When Mg-doped wurtzite ZnO with Mg on 33.3% of cation sites (biaxially strained (+1%) (0001) film, single Zn₃₂Mg₁₆O₄₈ SQS, coherent polarization reversal through the layered hexagonal phase) is calculated with DFT (LDA) (remark: the same calculation in r2SCAN+rVV10 missed its lab check; real films switch at far lower fields), the intrinsic coercive field from the path's steepest slope (forward) is 19.9 MV/cm and the intrinsic coercive field from the path's steepest slope (backward) is 20.0 MV/cm. When the polar Pca2₁ phase of Hf₀.₅Zr₀.₅O₂ with 6.25 cat.% Y and compensating vacancies on 1.56% of O sites (film orientation (111), biaxial strain 0%, one Hf₁₅Zr₁₅Y₂O₆₃ SQS, switching path: uniform, polar ↔ spacer layer swap) is calculated with DFT-r2SCAN (remark: the same calculation in r2SCAN+rVV10 missed its lab check; real films switch at far lower fields), the intrinsic coercive field from the path's steepest slope (forward) is 10.5 MV/cm and the intrinsic coercive field from the path's steepest slope (backward) is 8.3 MV/cm. We ran DFT (LDA) on polar orthorhombic (Pca21) HfO2 with Y on 3.12% of the cation sites and F on 1.56% of the anion sites (stress-free, one quasi-random Hf31YO63F cell, uniform polarization reversal with oxygen crossing the cation planes, through Pbcm) (remark: the same calculation in r2SCAN+rVV10 missed its lab check; real films switch at far lower fields) and found that its intrinsic coercive field from the path's steepest slope (forward) is 18.1 MV/cm and its intrinsic coercive field from the path's steepest slope (backward) is 18.1 MV/cm. We ran DFT (LDA) on polar o-phase Hf₀.₅Zr₀.₅O₂ (Pca2_1) doped with Y on 6.25% of cation sites, with 1.56% of the O sites vacant for charge compensation and a further 3.12% vacant uncompensated (unstressed, one Hf₁₅Zr₁₅Y₂O₆₁ SQS, uniform polarization inversion, SA-type oxygen displacement across the cation planes, Pbcm structure on the path) (remark: the same calculation in r2SCAN+rVV10 missed its lab check; real films switch at far lower fields) and found that its intrinsic coercive field from the path's steepest slope (forward) is 15.2 MV/cm and its intrinsic coercive field from the path's steepest slope (backward) is 14.2 MV/cm. When polar orthorhombic HfO₂ containing Zr on 50% of the cation sites in a planar arrangement, adjacent cation planes normal to the a axis being filled in turn (mechanically free, Hf₁₆Zr₁₆O₆₄ cell, homogeneous polarization reversal along the pathway through the tetragonal polymorph) is calculated with r²SCAN+rVV10 (remark: this method missed its lab check; real films switch at far lower fields), the intrinsic coercive field from the path's steepest slope (forward) is 14.8 MV/cm and the intrinsic coercive field from the path's steepest slope (backward) is 14.9 MV/cm. When polar orthorhombic (Pca21) ZrO2 with Fe on 18.8% of the cation sites and compensating vacancies on 4.69% of the O sites (stress-free, one quasi-random Zr26Fe6O61 cell, uniform polarization reversal with oxygen crossing the cation planes, through Pbcm) is calculated with r²SCAN+rVV10 (remark: this method missed its lab check; real films switch at far lower fields), the intrinsic coercive field from the path's steepest slope (forward) is 13.0 MV/cm and the intrinsic coercive field from the path's steepest slope (backward) is 10.7 MV/cm. We ran r²SCAN+rVV10 on polar orthorhombic HfO₂ with Ti substituting for 6.25% of the cations ((001) layer under equibiaxial strain of -2%, one Hf₃₀Ti₂O₆₄ special quasi-random cell, domain-wall-free polarization reversal through the tetragonal phase) (remark: this method missed its lab check; real films switch at far lower fields) and found that its intrinsic coercive field from the path's steepest slope (forward) is 20.7 MV/cm and its intrinsic coercive field from the path's steepest slope (backward) is 21.1 MV/cm. We ran DFT-r2SCAN on w-Al₀.₆₇Sc₀.₃₃N with 12.5% Si and 4.17% compensating vacancies on the cation sublattice (stress-free, one Al₂₄Sc₁₆Si₆N₄₈ SQS, homogeneous ferroelectric reversal along the path through the layered-hexagonal nonpolar reference) (remark: the same calculation in r2SCAN+rVV10 missed its lab check; real films switch at far lower fields) and found that its intrinsic coercive field from the path's steepest slope (forward) is 18.6 MV/cm and its intrinsic coercive field from the path's steepest slope (backward) is 17.7 MV/cm. When the polar Pca2₁ phase of ZrO₂ with 3.12 cat.% Be and compensating vacancies on 1.56% of O sites (unstressed, one Zr₃₁BeO₆₃ SQS, uniform polarization inversion, SA-type oxygen displacement across the cation planes, Pbcm structure on the path) is calculated with DFT (LDA) (remark: the same calculation in r2SCAN+rVV10 missed its lab check; real films switch at far lower fields), the intrinsic coercive field from the path's steepest slope (forward) is 23.1 MV/cm and the intrinsic coercive field from the path's steepest slope (backward) is 12.9 MV/cm. We ran DFT (LDA) on polar orthorhombic (Pca21) HfO2 with Sr on 3.12% of the cation sites and compensating vacancies on 1.56% of the O sites ((001) film at -2% biaxial strain, one quasi-random Hf31SrO63 cell, uniform polarization reversal with oxygen crossing the cation planes, through Pbcm) (remark: the same calculation in r2SCAN+rVV10 missed its lab check; real films switch at far lower fields) and found that its intrinsic coercive field from the path's steepest slope (forward) is 23.6 MV/cm and its intrinsic coercive field from the path's steepest slope (backward) is 21.6 MV/cm. When wurtzite AlN co-doped with Zn (12.5% of cation sites) and Si (12.5% of cation sites) (stress-free, one Al₃₆Zn₆Si₆N₄₈ SQS, homogeneous ferroelectric reversal along the path through the layered-hexagonal nonpolar reference) is calculated with DFT (LDA) (remark: the same calculation in r2SCAN+rVV10 missed its lab check; real films switch at far lower fields), the intrinsic coercive field from the path's steepest slope (forward) is 33.1 MV/cm and the intrinsic coercive field from the path's steepest slope (backward) is 32.8 MV/cm. We ran r²SCAN+rVV10 on La-doped wurtzite Al₀.₆₇Sc₀.₃₃N with La on 12.5% of cation sites (stress-free, one Al₂₆Sc₁₆La₆N₄₈ SQS, homogeneous ferroelectric reversal along the path through the layered-hexagonal nonpolar reference) (remark: this method missed its lab check; real films switch at far lower fields) and found that its intrinsic coercive field from the path's steepest slope (forward) is 20.9 MV/cm and its intrinsic coercive field from the path's steepest slope (backward) is 23.6 MV/cm. When the polar Pca2₁ phase of HfO₂ with 6.25 cat.% Co and compensating vacancies on 3.12% of O sites (zero stress, single Hf₃₀Co₂O₆₂ SQS, homogeneous polarization switching via the tetragonal phase) is calculated with DFT (LDA) (remark: the same calculation in r2SCAN+rVV10 missed its lab check; real films switch at far lower fields), the intrinsic coercive field from the path's steepest slope (forward) is 12.5 MV/cm and the intrinsic coercive field from the path's steepest slope (backward) is 9.5 MV/cm. When B-doped wurtzite Al₀.₇₅Sc₀.₂₅N with B on 8.33% of cation sites (stress-free, one Al₃₂Sc₁₂B₄N₄₈ SQS, homogeneous ferroelectric reversal along the path through the layered-hexagonal nonpolar reference) is calculated with r²SCAN+rVV10 (remark: this method missed its lab check; real films switch at far lower fields), the intrinsic coercive field from the path's steepest slope (forward) is 21.3 MV/cm and the intrinsic coercive field from the path's steepest slope (backward) is 23.8 MV/cm. When wurtzite GaN with Zn on 25% of the cation sites and Hf on 25% of the cation sites (stress-free, one quasi-random Ga24Zn12Hf12N48 cell, uniform polarization reversal through the layered hexagonal structure) is calculated with DFT-r2SCAN (remark: the same calculation in r2SCAN+rVV10 missed its lab check; real films switch at far lower fields), the intrinsic coercive field from the path's steepest slope (forward) is 17.5 MV/cm and the intrinsic coercive field from the path's steepest slope (backward) is 18.5 MV/cm. We ran r²SCAN+rVV10 on polar o-Hf₀.₅Zr₀.₅O₂ co-doped on the cation sublattice with Y (6.25%) and Ta (6.25%) (at zero stress, one Hf₁₄Zr₁₄Y₂Ta₂O₆₄ SQS realization, spatially uniform switching, roles of polar and spacer layers exchanged) (remark: this method missed its lab check; another path to the same state is lower; real films switch at far lower fields) and found that its intrinsic coercive field from the path's steepest slope (forward) is 14.4 MV/cm and its intrinsic coercive field from the path's steepest slope (backward) is 14.6 MV/cm.